Calculated properties

## Al at the Σ3 (112)[1-10] symmetric tilt grain boundary in fcc Rh, substituting for Rh 1.4 Å from the boundary plane, one solute atom per 0.71 nm²
r2SCAN results
remark: this method missed its lab check
segregation energy relative to a substitutional site in bulk Rh (negative = favorable segregation): -0.09 eV